MgZn₂Se₂Te (P3m1), neutral vacant Te site (next to 3 Mg and 1 Zn), 48-atom cell, from the pure elements | PET-OMat-S (machine-learned potential) | formation energy 2.6 eV